Calculated properties

monoclinic MnSeO3 (manganese selenite) [P21/c], (010) slab, Se (out of SeO) termination above half a plane of Mn2O4, O (out of SeO), O, Mn, O, SeO, SeO, O, Mn, O and SeO, from the bulk band edges by r2SCAN+U -> electron affinity 2.27 eV
orthorhombic CaAgSb (210) surface [Pnma], Sb termination above Ca, from the bulk band edges by r2SCAN meta-GGA -> electron affinity 3.49 eV
orthorhombic Ba2As2S5 (100) surface [Pca21], S (out of AsS) termination above As (out of AsS) and S, from the bulk band edges by HSE06 hybrid DFT -> electron affinity 3.80 eV
monoclinic SrGa2O4 (strontium gallate) [P21/c], (001) slab, 3 O termination above O, from the bulk band edges by HSE06 hybrid DFT -> electron affinity 2.55 eV
baylissite (K2Mg(CO3)2·4H2O), (100) slab, H termination above O, from the bulk band edges by HSE06 hybrid DFT -> electron affinity -0.09 eV
MgAl2Te4 [I-4], (001) surface, ending in half a plane of Al over 2 Te, from the bulk band edges by HSE06 hybrid DFT -> electron affinity 4.04 eV
rhombohedral Cs3Tl2Cl9 (cesium nonachlorodithallate(III)) [R-3c], (11-20) slab, 2 Cl termination above 2 Cs, from the bulk band edges by HSE06 hybrid DFT -> electron affinity 3.87 eV
monoclinic ZrPN3 (22-1) surface [C2/c], 2 N termination above N, from the bulk band edges by r2SCAN meta-GGA -> electron affinity 4.04 eV
hexagonal AgCuGa2O4 (11-20) surface [P-6m2], AgCuGa2O4 termination above AgCuGa2O4, from the bulk band edges by HSE06 hybrid DFT -> electron affinity 3.65 eV
ZnInCrS4 [Imma], (121) surface, ending in half a plane of S over half a plane of Cr, half a plane of S and S, from the bulk band edges by r2SCAN meta-GGA -> electron affinity 4.89 eV
orthorhombic Hg2ZnS3 (010) surface [Cmc21], S termination above Hg2ZnS2, from the bulk band edges by HSE06 hybrid DFT -> electron affinity 5.09 eV
LaF3 [Pmmn], (010) surface, ending in half a plane of F over LaF, from the bulk band edges by HSE06 hybrid DFT -> electron affinity 0.99 eV
rhombohedral ZnMn3O7 (0001) surface [R-3], Zn termination above 7 O, from the bulk band edges by HSE06 hybrid DFT -> electron affinity 5.09 eV
monoclinic Ba2InSn (10-1) surface [P21/m], 2 Ba termination above InSn, from the bulk band edges by r2SCAN meta-GGA -> electron affinity 2.06 eV
monoclinic CsSi(P2O7)F (10-1) surface [P21], F termination above Si, O and CsO2, from the bulk band edges by HSE06 hybrid DFT -> electron affinity 1.13 eV
triclinic Cu3Fe4V6O24 (01-1) surface [P1], O termination above half a plane of Cu2O2 and VO2, from the bulk band edges by HSE06 hybrid DFT -> electron affinity 4.71 eV
KBaFeO3 [Cmce], (021) surface, ending in BaFeO2 over K, from the bulk band edges by r2SCAN+U -> electron affinity 0.31 eV
double perovskite strontium magnesium tungstate (001) surface [I4/m], MgWO4 termination above Sr2O2, from the bulk band edges by r2SCAN meta-GGA -> electron affinity 2.91 eV
NaCo2Mo2O10H3 [C2/m], (001) surface, ending in O over half a plane of Na and Mo, from the bulk band edges by r2SCAN+U -> electron affinity 3.60 eV
orthorhombic KSrPO4 (potassium strontium phosphate) [Pnma], (001) slab, Sr termination above 2 O, from the bulk band edges by HSE06 hybrid DFT -> electron affinity -1.41 eV
orthorhombic Ba2CrO4 (001) surface [Pnma], Ba termination above 2 O, from the bulk band edges by HSE06 hybrid DFT -> electron affinity 0.09 eV
CaPtO3 [Cmcm], (001) surface, ending in O over Pt, from the bulk band edges by HSE06 hybrid DFT -> electron affinity 4.41 eV
monoclinic Ga7BN8 (010) surface [Cm], Ga3BN4 termination above N, from the bulk band edges by HSE06 hybrid DFT -> electron affinity 3.02 eV
orthorhombic SrS3 (strontium trisulfide) [Aea2], (011) slab, Sr termination above 2 S, from the bulk band edges by HSE06 hybrid DFT -> electron affinity 2.67 eV